DFT results

Formula; Space group; Method; Result
α-boron; R-3m; DFT-r2SCAN; B RMS displacement per axis at 0 K 0.050 Å
GaMnGd₃S₇; P6₃; DFT-r2SCAN; "Gd RMS displacement per axis at 0 K 0.037 Å; Mn RMS displacement per axis at 0 K 0.049 Å; Ga RMS displacement per axis at 0 K 0.042 Å; S RMS displacement per axis at 0 K 0.051 Å"
gadolinium scandate; Pnma; DFT-r2SCAN; "Gd RMS displacement per axis at 0 K 0.032 Å; Sc RMS displacement per axis at 0 K 0.039 Å; O RMS displacement per axis at 0 K 0.057 Å"
Sc₂AsTe; P6₃/mmc; DFT-r2SCAN; "Sc RMS displacement per axis at 0 K 0.046 Å; As RMS displacement per axis at 0 K 0.039 Å; Te RMS displacement per axis at 0 K 0.035 Å"
α-strontium germanate; -; DFT-r2SCAN; "Sr RMS displacement per axis at 0 K 0.041 Å; Ge RMS displacement per axis at 0 K 0.037 Å; O RMS displacement per axis at 0 K 0.062 Å"
MgCdSn2P4; I-4; r2SCAN+rVV10; "Mg RMS displacement per axis at 0 K 0.060 Å; Cd RMS displacement per axis at 0 K 0.045 Å; Sn RMS displacement per axis at 0 K 0.039 Å; P RMS displacement per axis at 0 K 0.051 Å"
ZnSnAsP; I212121; DFT-r2SCAN; "Zn RMS displacement per axis at 0 K 0.048 Å; Sn RMS displacement per axis at 0 K 0.038 Å; As RMS displacement per axis at 0 K 0.041 Å; P RMS displacement per axis at 0 K 0.049 Å"
BiAl2SbO8; Cmmm; DFT-r2SCAN; "Bi RMS displacement per axis at 0 K 0.026 Å; Al RMS displacement per axis at 0 K 0.043 Å; Sb RMS displacement per axis at 0 K 0.028 Å; O RMS displacement per axis at 0 K 0.052 Å"
TiGeSb; P4/nmm; DFT-r2SCAN; "Ti RMS displacement per axis at 0 K 0.041 Å; Ge RMS displacement per axis at 0 K 0.039 Å; Sb RMS displacement per axis at 0 K 0.035 Å"
Na5Ho4Si4O16F; I-4; DFT-r2SCAN; "Na RMS displacement per axis at 0 K 0.069 Å; Ho RMS displacement per axis at 0 K 0.030 Å; Si RMS displacement per axis at 0 K 0.040 Å; O RMS displacement per axis at 0 K 0.057 Å; F RMS displacement per axis at 0 K 0.062 Å"
Pd₂Zr₄N; Fd-3m; DFT-r2SCAN; "Zr RMS displacement per axis at 0 K 0.036 Å; Pd RMS displacement per axis at 0 K 0.041 Å; N RMS displacement per axis at 0 K 0.055 Å"
BaCa2RhO5; Immm; DFT-r2SCAN; "Ba RMS displacement per axis at 0 K 0.037 Å; Ca RMS displacement per axis at 0 K 0.045 Å; Rh RMS displacement per axis at 0 K 0.029 Å; O RMS displacement per axis at 0 K 0.060 Å"
Al₁₈Ti₂Mg₃; Fd-3m; DFT-r2SCAN; "Mg RMS displacement per axis at 0 K 0.067 Å; Ti RMS displacement per axis at 0 K 0.037 Å; Al RMS displacement per axis at 0 K 0.055 Å"
MnZnCu₂S₄; I-42m; DFT-r2SCAN; "Cu RMS displacement per axis at 0 K 0.051 Å; Zn RMS displacement per axis at 0 K 0.050 Å; Mn RMS displacement per axis at 0 K 0.048 Å; S RMS displacement per axis at 0 K 0.053 Å"
CsMnCl₃·2H₂O; Pcca; r2SCAN+U; "Cs RMS displacement per axis at 0 K 0.055 Å; Mn RMS displacement per axis at 0 K 0.054 Å; O RMS displacement per axis at 0 K 0.080 Å; H RMS displacement per axis at 0 K 0.150 Å; Cl RMS displacement per axis at 0 K 0.065 Å"
yttrium nitride; P6₃/mmc; DFT-r2SCAN; "Y RMS displacement per axis at 0 K 0.034 Å; N RMS displacement per axis at 0 K 0.056 Å"
Ru₂Lu₅O₁₂; C2/m; DFT-r2SCAN; "Lu RMS displacement per axis at 0 K 0.029 Å; Ru RMS displacement per axis at 0 K 0.029 Å; O RMS displacement per axis at 0 K 0.054 Å"
GaMg₂SbO₆; R3; DFT-r2SCAN; "Mg RMS displacement per axis at 0 K 0.048 Å; Ga RMS displacement per axis at 0 K 0.036 Å; Sb RMS displacement per axis at 0 K 0.028 Å; O RMS displacement per axis at 0 K 0.051 Å"
X1-lutetium oxyorthosilicate; -; DFT-r2SCAN; "Lu RMS displacement per axis at 0 K 0.029 Å; Si RMS displacement per axis at 0 K 0.039 Å; O RMS displacement per axis at 0 K 0.054 Å"
Rb₂LiLaB₂O₆; P2₁/c; DFT-r2SCAN; "Rb RMS displacement per axis at 0 K 0.052 Å; Li RMS displacement per axis at 0 K 0.078 Å; La RMS displacement per axis at 0 K 0.034 Å; B RMS displacement per axis at 0 K 0.056 Å; O RMS displacement per axis at 0 K 0.066 Å"
K2(HCO3)F·H2O; P21/m; DFT-r2SCAN; "K RMS displacement per axis at 0 K 0.065 Å; H RMS displacement per axis at 0 K 0.133 Å; C RMS displacement per axis at 0 K 0.063 Å; O RMS displacement per axis at 0 K 0.078 Å; F RMS displacement per axis at 0 K 0.075 Å"
9R-BaMnO3; R-3m; r2SCAN+U; "Ba RMS displacement per axis at 0 K 0.036 Å; Mn RMS displacement per axis at 0 K 0.035 Å; O RMS displacement per axis at 0 K 0.056 Å"
ThH₂S₃O₁₂; P-1; DFT-r2SCAN; "Th RMS displacement per axis at 0 K 0.030 Å; H RMS displacement per axis at 0 K 0.143 Å; S RMS displacement per axis at 0 K 0.043 Å; O RMS displacement per axis at 0 K 0.067 Å"
Hf2TiS6; C2/m; r2SCAN+rVV10; "Hf RMS displacement per axis at 0 K 0.035 Å; Ti RMS displacement per axis at 0 K 0.055 Å; S RMS displacement per axis at 0 K 0.049 Å"